Calculated properties

When titanium at the zirconium position in Ba2O6PdZr (No. 225) (1 of 4 replaced) is calculated with WC, the calculated widest gap near the Fermi level is 0.423 eV and the calculated gap between filled and empty levels is 0.423 eV.